GaN, point defect W_i, charge +3, spin 1/2, about Cs symmetry, nucleus: W with 5 N at 1.97 to 2.49 Å and 1 Ga at 2.40 Å, part of the defect and with the most spin by DD-PBE0 on HSE06 geometries (remark: transition-metal guests' couplings missed their lab check; much of the isotropic part may be the PAW potential's error; the PAW potential made test molecules' isotropic parts too large; the orbital term is left out, and may be large; the isotropic part lacks core polarization) -> ¹⁸³W isotropic hyperfine coupling constant -168 MHz